With r2SCAN+rVV10, we obtain for a 5-atom Mn cluster on bare C54-TiSi2(001) (lowest-energy 3D or upright configuration) (remark: the thin slab distorts; the surface is metastable, as it has a lower form) a shortest intracluster Mn–Mn distance of 2.63 Å, a nearest-neighbor distance to a surface Si atom of 2.44 Å, an overall charge state of the cluster from Bader charge analysis of 0.48 e, a Σm_Hirshfeld over the cluster atoms (spin only) of 11.5 μB and an adhesion energy relative to the free cluster frozen in its supported geometry (positive = bound) of 9.35 eV.